* orthorhombic In5Al in Cmmm, orthorhombic, (100) slab, 10.1 Å thin film: DFT (PBEsol) (remark: doubtful) density of states within about 0.2 eV of the Fermi energy 0.376 states/eV per atom
* Pd5Au7, (100)-cut slab, ~13 Å thick ({10-12} of the parent hexagonal lattice), outermost Au replaced by Ag: HISS density of states within about 0.2 eV of the Fermi energy 0.252 states/eV per atom
* rhombohedral W4Mo3 in R3m, rhombohedral, (11-20) slab, 11.1 Å thin film: r2SCAN+rVV10+SOC density of states within about 0.2 eV of the Fermi energy 0.647 states/eV per atom
* 1T-tantalum carbosulfide in P-3m1, trigonal, 2D form, 3-layer: r2SCAN+rVV10 density of states within about 0.2 eV of the Fermi energy 0.264 states/eV per atom
* monoclinic Pt4CuSn in C2/m, monoclinic: DFT (PBEsol) density of states within about 0.2 eV of the Fermi energy 0.535 states/eV per atom
* monoclinic Ni3In4 in C2/m, monoclinic, (110) slab, 11.6 Å thin film: DFT (r2SCAN) density of states within about 0.2 eV of the Fermi energy 0.579 states/eV per atom
* rhombohedral Ti7Sn4 in R-3m, rhombohedral, (10-11) slab, 4.8 Å thin film: DFT (PBEsol) density of states within about 0.2 eV of the Fermi energy 1.029 states/eV per atom
* tetragonal CoNiCu3Al5 in P4mm, tetragonal, (110) slab, 6.2 Å thin film: PBEsol+SOC (remark: doubtful) density of states within about 0.2 eV of the Fermi energy 0.423 states/eV per atom